Computed values

An Ir(i) center in zinc-blende gallium monoarsenide (F-43m, cubic) (charge +2, spin 1/2, about Cs symmetry, nucleus: As with 4 Ga at 2.45 to 2.46 Å, 6.16 Å from the atom with the most spin, mean of 2 alike) was studied in r2SCAN on HSE06 geometries, where its arsenic-75 quadrupolar coupling constant CQ equals 12.8 MHz and its net unpaired spin inside the atomic Voronoi polyhedron equals 0.018 electrons.